Simulation summary

r2SCAN on HSE06 geometries predicts that an Au dopant on an Al site in AlN (charge +2, spin 1, about C3v symmetry, nucleus: Al with 4 N at 1.86 to 1.92 Å, 1.92 Å from the atom with the most spin, mean of 3 alike) (remark: the isotropic part lacks core polarization) has an a_iso(²⁷Al) of -6.14 MHz and an axial part b of the aluminum-27 hyperfine interaction (A∥ = A_iso + 2b) of 0.20 MHz.

DD-PBE0 on HSE06 geometries predicts that Ru in an interstitial position in sapphire (Al2O3) (charge +3, spin 1/2, about C1 symmetry, nucleus: Al with 6 O at 1.85 to 1.92 Å and 1 Ru at 2.26 Å, part of the defect, 2.26 Å from the atom with the most spin) (remark: the isotropic part lacks core polarization) has an a_iso(²⁷Al) of -7.38 MHz and an axial part b of the aluminum-27 hyperfine interaction (A∥ = A_iso + 2b) of 1.00 MHz.